Computed values

Q: What does r2SCAN give for Si on Hf's site near the interface of monoclinic HfO2(001) on amorphous SiO2 (1.3 Å into the monoclinic HfO2 from interface 1, at a site bonded to 7 O) (remark: one site in one model; a metastable level in HSE06; involves a charge at which the stack's own anions bond to each other; the same calculation in HSE06 missed its lab check)?
A: The (+2/+1) charge transition level above the VBM of monoclinic HfO$_2$ is 0.36 eV.